Calculated properties

cubic SrCo₄As₁₂ (Im-3, No. 204) by r2SCAN meta-GGA => electrons per atom (filled shells, Co 3d) 7.9, band centre from the Fermi level (filled shells, Co 3d) -2.57 eV, electrons per atom (filled shells, As 4s) 1.7, band centre from the Fermi level (filled shells, As 4s) -11.76 eV, electrons per atom (filled shells, As 4p) 3.4, band centre from the Fermi level (filled shells, As 4p) -4.38 eV
Cs2NaHgCl5 (Cmc21) by r2SCAN+rVV10 => electrons per atom (filled shells, Cs 5p) 6.0, band centre from the valence band top (filled shells, Cs 5p) -5.93 eV, electrons per atom (filled shells, Hg 5d) 10, band centre from the valence band top (filled shells, Hg 5d) -4.96 eV, electrons per atom (filled shells, Cl 3p) 5.7, band centre from the valence band top (filled shells, Cl 3p) -1.00 eV
orthorhombic Hf₂N (Pnnm, No. 58) by r2SCAN meta-GGA => electrons per atom (filled shells, Hf 5d) 2.8, band centre from the Fermi level (filled shells, Hf 5d) -2.29 eV, electrons per atom (filled shells, N 2p) 4.1, band centre from the Fermi level (filled shells, N 2p) -5.19 eV
orthorhombic Ti₄ZnGa₃ (Fmmm, No. 69) by r2SCAN meta-GGA => electrons per atom (filled shells, Ti 3d) 3.0, band centre from the Fermi level (filled shells, Ti 3d) -1.41 eV, electrons per atom (filled shells, Zn 3d) 9.9, band centre from the Fermi level (filled shells, Zn 3d) -7.40 eV, electrons per atom (filled shells, Ga 4s) 1.2, band centre from the Fermi level (filled shells, Ga 4s) -6.93 eV
tetragonal Na₄Cu₂S₃ (I4₁/a, No. 88) by r2SCAN meta-GGA => electrons per atom (filled shells, Cu 3d) 9.7, band centre from the valence band top (filled shells, Cu 3d) -1.41 eV, electrons per atom (filled shells, S 3p) 5.2, band centre from the valence band top (filled shells, S 3p) -2.16 eV
cubic In₅S₄ (Pa-3, No. 205) by r2SCAN+rVV10 => electrons per atom (filled shells, In 5s) 1.1, band centre from the valence band top (filled shells, In 5s) -4.94 eV, electrons per atom (filled shells, In 5p) 1.7, electrons per atom (filled shells, S 3p) 4.6, band centre from the valence band top (filled shells, S 3p) -2.48 eV
Cs2NaTl3Cl6 (C2/m) by r2SCAN+rVV10 => electrons per atom (filled shells, Cs 5p) 6.0, band centre from the valence band top (filled shells, Cs 5p) -6.70 eV, electrons per atom (filled shells, Tl 6s) 1.9, band centre from the valence band top (filled shells, Tl 6s) -3.06 eV, electrons per atom (filled shells, Tl 6p) 0.8, electrons per atom (filled shells, Cl 3p) 5.6
hexagonal Cs₄I₂O₉ (P6₃/mmc, No. 194) by r2SCAN meta-GGA => electrons per atom (filled shells, Cs 5p) 5.9, band centre from the valence band top (filled shells, Cs 5p) -6.35 eV, electrons per atom (filled shells, I 5p) 1.5, band centre from the valence band top (filled shells, I 5p) -5.55 eV, electrons per atom (filled shells, O 2p) 5.0, band centre from the valence band top (filled shells, O 2p) -1.91 eV
trigonal CaY (P3m1, No. 156) by r2SCAN meta-GGA => electrons per atom (filled shells, Y 4d) 2.1, band centre from the Fermi level (filled shells, Y 4d) -0.88 eV
tetragonal Zr₂PtGa₂ (P4/mbm, No. 127) by r2SCAN meta-GGA => electrons per atom (filled shells, Ga 4p) 2.4, band centre from the Fermi level (filled shells, Ga 4p) -2.98 eV
monoclinic V₂W₂Cr (C2/m, No. 12) by r2SCAN meta-GGA => electrons per atom (filled shells, V 3d) 3.9, band centre from the Fermi level (filled shells, V 3d) -1.65 eV, electrons per atom (filled shells, W 5d) 5.0, band centre from the Fermi level (filled shells, W 5d) -2.51 eV, electrons per atom (filled shells, Cr 3d) 5.2, band centre from the Fermi level (filled shells, Cr 3d) -1.72 eV
orthorhombic Sr₂GaZrS₅ (Cmc2₁, No. 36) by r2SCAN meta-GGA => electrons per atom (filled shells, Ga 4s) 1.0, band centre from the Fermi level (filled shells, Ga 4s) -9.80 eV, electrons per atom (filled shells, Ga 4p) 1.7, electrons per atom (filled shells, Zr 4d) 2.8, electrons per atom (filled shells, S 3p) 4.9, band centre from the Fermi level (filled shells, S 3p) -4.50 eV
tetragonal SrZn₂InGe (I4mm, No. 107) by r2SCAN meta-GGA => electrons per atom (filled shells, Ge 4s) 1.6, band centre from the Fermi level (filled shells, Ge 4s) -8.82 eV, electrons per atom (filled shells, Ge 4p) 3.9, band centre from the Fermi level (filled shells, Ge 4p) -2.89 eV
orthorhombic Y₂ZnGa₃ (Pmm2, No. 25) by r2SCAN meta-GGA => electrons per atom (filled shells, Ga 4p) 2.5, band centre from the Fermi level (filled shells, Ga 4p) -2.72 eV
monoclinic Cs₆Ag₂Br₃Cl (C2/m, No. 12) by r2SCAN+rVV10 => electrons per atom (filled shells, Cl 3p) 5.8, band centre from the valence band top (filled shells, Cl 3p) -3.03 eV
rhombohedral BiInO₃ (R-3, No. 148) by r2SCAN meta-GGA => electrons per atom (filled shells, Bi 6s) 1.8, band centre from the valence band top (filled shells, Bi 6s) -8.41 eV, electrons per atom (filled shells, Bi 6p) 1.3, band centre from the valence band top (filled shells, Bi 6p) -3.81 eV, electrons per atom (filled shells, In 5s) 0.6, band centre from the valence band top (filled shells, In 5s) -5.21 eV